ordered Cd₀.₅Zn₀.₅Te in #8, Dy substituting for Cd, site 2a at 0.24 0 0.91, in the growth that favours it most by r2SCAN+rVV10 with HSE06 band edges -> energy of formation for net charge +1 with the electron chemical potential at the VBM 0.13 eV, energy of formation for net charge -1 with the electron chemical potential at the VBM 3.49 eV, energy of formation for net charge -2 with the electron chemical potential at the VBM 6.06 eV
Bi₃Al₅O₁₂ in #230, native Al interstitial, in the growth that favours it most by r2SCAN with HSE06 band edges (remark: further charges may be stable) -> energy of formation for net charge +3 with the electron chemical potential at the VBM -1.25 eV, energy of formation for net charge +2 with the electron chemical potential at the VBM 1.91 eV, energy of formation for net charge +1 with the electron chemical potential at the VBM 4.88 eV
CdPtGeO₅ in #15, N substituting for O, site 8f at 0.11 0.21 0.62, in equilibrium with the phases into which the crystal would decompose by r2SCAN with HSE06 band edges (remark: further charges may be stable) -> energy of formation for net charge -1 with the electron chemical potential at the VBM 5.03 eV
Ag₄CdSi₂S₇ in #9, Co substituting for Cd, in the growth that favours it most by r2SCAN with HSE06 band edges (remark: further charges may be stable) -> energy of formation for net charge +1 with the electron chemical potential at the VBM 0.39 eV, energy of formation for net charge 0 with the electron chemical potential at the VBM 0.13 eV, energy of formation for net charge -1 with the electron chemical potential at the VBM 1.98 eV